Simulation summary

zinc-blende GaAs, V_As–Mg_Ga center, charge +2 by DFT-r2SCAN (remark: such values missed their lab check; one k-point can split like atoms by about 0.3 eV) -> initial-state As 3d core-level binding-energy shift relative to the perfect crystal, averaged over 3 atoms 3.1 Å from the defect center -0.06 eV, initial-state As 3d core-level binding-energy shift relative to the perfect crystal, averaged over 4 atoms 4.3 Å from the defect center 0.59 eV, initial-state As 3d core-level binding-energy shift relative to the perfect crystal, averaged over 3 atoms 5.2 Å from the defect center 0.63 eV